Computed values

Mo3InO9 (#183) was studied in PBEsol, where its magnetization M equals 0.04 μB per atom. Within HSE06, CrTiH5 (#71) is found to have a magnetization M of 0.42 μB per atom. Within PBEsol, MnZn3Te4 (#160) (UUD spin structure) is found to have a magnetization M of 0.21 μB per atom. Within r2SCAN, CrVMoN3 (#156) (lattice parameters set to CrVZrN3 values) is found to have a magnetization M of 0.56 μB per atom. SrAg2IrF8 (#10) was studied in LDA (remark: doubtful: the smearing may have much effect on the result), where its magnetization M equals 0.00 μB per atom. Cs2CrClBr5 (#107) was studied in rev-vdW-DF2+U, where its magnetization M equals 0.30 μB per atom. Within r2SCAN, TiCoNi2 (#123) (lattice parameters set to TiNi2Pd values) is found to have a magnetization M of 0.21 μB per atom. Within r²SCAN+rVV10, Hf2VS2Se4 (#164) (+0.8% [0001] uniaxial strain) is found to have a magnetization M of 0.12 μB per atom.